Calculated properties

GaN in the flat-layer P6_3/mmc-type hexagonal structure (planarity imposed), with Be on 25% and Si on 25% of cation sites, stress-free, one quasi-random Ga24Be12Si12N48 cell by DFT (PBEsol) (remark: the same calculation in HSE06 missed its lab check) -> calculated band gap (counting any defect levels) 1.32 eV
HfN in Fm-3m, Cl trapped at a vacancy of N by RPBE on rescaled r²SCAN geometries (remark: not checked against measurements; the small cell strains the interstitial, raising its energy) -> log₁₀ cv for 50% Cl trapping at 100 °C (cv in vacancies per host atom) -64.7, log₁₀ cv for 50% Cl trapping at 400 °C (cv in vacancies per host atom) -35.6, log₁₀ cv for 50% Cl trapping at 800 °C (cv in vacancies per host atom) -22.1
cubic boron nitride, substitutional Cu on the B site, charge -1, spin 1/2, about Cs symmetry by DD-PBE0 on HSE06 geometries -> total boron spin population 0.01 electrons, total copper spin population 0.60 electrons, total nitrogen spin population 0.39 electrons
monoclinic (P21/c) Hf0.5Zr0.5O2 with Al on 12.5% of the cation sites and W on 6.25% of the cation sites, stress-free, one quasi-random Hf13Zr13Al4W2O64 cell by r²SCAN+rVV10 (remark: not checked against measurements) -> E − E_Pca2_1 -53.9 meV per formula unit
Pca2_1 ZrO2 (011) slab in vacuum (6 cation layers), polar axis c, with 1 × (OH⁻ added on the positive face and H⁺ added on the negative face) per 38 Å² cell by HSE06 on r²SCAN+rVV10 geometries (remark: not checked against measurements; the bare film is only metastable; sensitive to the arrangement of H) -> shift in bulk-based ionization potential from the bare-slab value (averaged over both surfaces) 0.25 eV
aqueous conversion of [Y(C2H3O2)2(H2O)5]⁺ (tricapped trigonal prismatic, singlet, ligand bound by 4 carboxyl O) to [Y(C2H3O2)2(H2O)4]⁺ (dodecahedral, singlet, ligand bound by 4 carboxyl O), balanced by liquid water; ligand, in any protonation state: acetate by LC-ωPBE-D3(BJ)/SMD//B3LYP-D4 with no outer waters (remark: not checked against measurements) -> standard Gibbs energy difference (products − reactants) at 25 °C -7.7 kJ mol⁻¹
diamond cubic Si in No. 227, Ni-In pair (Ni_i–In_Si), charge 0, spin 1/2, about Cs symmetry by PBEsol on HSE06 geometries -> total indium spin population 0.08 electrons, total nickel spin population 0.15 electrons, total silicon spin population 0.76 electrons
the gas-phase dissociation ZrCl3(NiPr2)⁻ → ZrCl2(NiPr2)⁻ + Cl by ωB97M-V//ωB97X-D3(BJ) (remark: not checked against measurements) -> D(0 K) 5.36 eV
Y2O3(111) (bixbyite, hydroxylated, bridging OH: 3.1 nm⁻²), surface Y atom (bonded to 5 O, and to Cl of the adsorbate; 1.5 Å below the adsorbate-free surface's top heavy atom; one of 3 alike) beside the adsorbed product of the step O-H* + TiCl4 → O-TiCl3* + HCl, coverage 0.52 per nm² by HSE06 ΔSCF on r²SCAN+rVV10 geometries (remark: its lab check passed, but had no case like this; the product may have lower forms; less sure for a transition metal in a compound) -> Y 3d5/2 core-level shift with respect to the substrate line 0.40 eV
corundum (Al2O3), substitutional Co impurity at the Al site (Co_Al), charge -2, spin 1, about C3 symmetry, nucleus: O with 4 Al at 1.81 to 2.08 Å, 4.23 Å from the atom with the most spin, mean of 3 alike by PBEsol on HSE06 geometries -> isotropic ¹⁷O hyperfine constant A_iso -1.38 MHz, axial component of the ¹⁷O hyperfine tensor, (A∥ − A_iso)/2 -0.21 MHz, site spin magnetisation (Voronoi-cell integration) 0.002 electrons
the aqueous cleavage of the B-O bond of B(OH)2-OSi(OH)3 (a cluster model of borosilicate glass) by H3PO4 with H3O⁺, 3 further explicit waters, etchant at 1 mol/L, its parts already together, associative path by ωB97M-V/SMD//B3LYP-D4 (remark: this method missed its lab check) -> ΔG(separated reactants → reactant complex) at 25 °C 22.2 kJ mol⁻¹, free energy of the B–O bond-forming transition state TS1 relative to the isolated reactants at 25 °C 53.9 kJ mol⁻¹, relative Gibbs energy of intermediate 1 (adduct, 25 °C, separated reactants = 0) 42.3 kJ mol⁻¹, Gibbs energy ΔG of the 2nd intermediate (addition complex) relative to the infinitely separated reactants at 25 °C 63.0 kJ mol⁻¹, free energy of the product complex with respect to the isolated reactants at 25 °C 41.7 kJ mol⁻¹
hexagonal La2O3 in P-3m1, Zr on La's site next to interstitial H, charge +1, spin 1/2, about C1 symmetry, nucleus: H with 1 O at 1.02 Å, 1 Zr at 2.42 Å and 3 La at 2.69 to 2.91 Å, part of the defect and with the most spin by HSE06 hybrid DFT (remark: this charge is never the stable one) -> smallest-magnitude principal value of the ¹H hyperfine tensor -20.2 MHz, middle principal ¹H HFC value by magnitude -21.3 MHz, largest-magnitude eigenvalue of A(¹H) 64.0 MHz